Simulation summary

Sc4Ge3 (I-43d)
functional: SCAN+rVV10
remark: doubtful: it includes the strain energy of another functional's geometry
formation energy: -0.93 eV per atom

Ag8Au (I4/mmm)
functional: r2SCAN+SOC
remark: doubtful: it includes the strain energy of another functional's geometry
formation energy: -0.03 eV per atom

ZrHfSbAs (P-6m2)
functional: DFT-HSE06
remark: doubtful: it includes the strain energy of another functional's geometry
formation energy: -1.06 eV per atom

Rb4SeTe (R-3m)
functional: TM
remark: doubtful: it includes the strain energy of another functional's geometry
formation energy: -1.05 eV per atom

LaSrO4 (C2/m)
functional: DFT-HSE06
formation energy: -2.25 eV per atom

Co7Rh3 (Amm2)
functional: DFT-r2SCAN
formation energy: 0.00 eV per atom

Zr2Y2N3 (C2/m)
functional: DFT-r2SCAN
formation energy: -1.69 eV per atom

Pd2Pt5Fe5 (C2/m)
functional: DFT-PBEsol
formation energy: -0.11 eV per atom

RhFeS4 (P21/c)
functional: SevenNet-0 (machine-learned potential)
formation energy: -0.43 eV per atom

CsLiTlBi (R3m)
functional: DFT (LDA)
remark: doubtful: it includes the strain energy of another functional's geometry
formation energy: -0.37 eV per atom

Al2PtBa (R3m)
functional: rev-vdW-DF2
remark: doubtful: it includes the strain energy of another functional's geometry
formation energy: -0.71 eV per atom

In8AuPd6 (R-3)
functional: DFT-r2SCAN
formation energy: -0.51 eV per atom

AlCuCoRu (F-43m)
functional: DFT-HSE06
remark: doubtful: it includes the strain energy of another functional's geometry
formation energy: -0.15 eV per atom

ZnCu2Mg4 (R-3m)
functional: PET-OMAD-S (machine-learned potential)
formation energy: -0.03 eV per atom

InLaCa2S4 (P2/m)
functional: MS1
formation energy: -1.82 eV per atom

SnGaRh2Ta8 (P422)
functional: DFT-PBEsol
formation energy: -0.14 eV per atom

Ir2Na2RbK3Br12 (Cm)
functional: DFT-r2SCAN
remark: doubtful: it includes the strain energy of another functional's geometry
formation energy: -1.42 eV per atom

ReCoSr2O6 (P21/c)
functional: BEEF-vdW
remark: not the ground state; doubtful: it includes the strain energy of another functional's geometry
formation energy: -2.10 eV per atom

Cu3Ag4 (I4mm)
functional: DFT (LDA)
remark: doubtful: it includes the strain energy of another functional's geometry
formation energy: 0.10 eV per atom

ScSrAs (I4/mmm)
functional: DFT-r2SCAN
formation energy: -1.07 eV per atom

In2Ga6As7Sb (Cm)
functional: PET-OMAD-S (machine-learned potential)
formation energy: -0.24 eV per atom

CoCr3Te4Br4 (P1)
functional: r2SCAN+rVV10
remark: doubtful: it includes the strain energy of another functional's geometry
formation energy: -0.71 eV per atom

PdGe3P2 (P1)
functional: DFT-HSE06
formation energy: -0.23 eV per atom

TiNiLa2O6 (R-3)
functional: DFT-r2SCAN
remark: not the ground state
formation energy: -3.20 eV per atom